DFT results

[PBEsol] GaAgSiO4 [#161]: total magnetic moment per atom = 0.0 Bohr magnetons per atom
[r2SCAN] Sn4InAg3Ba2 [#5]: total magnetic moment per atom = 0.0 Bohr magnetons per atom
[r2SCAN+U] V(PO4)(OH) [P-1]: total magnetic moment per atom = 0.1 Bohr magnetons per atom
[r2SCAN+rVV10] NbAgS2 [#194]: total magnetic moment per atom = 0.0 Bohr magnetons per atom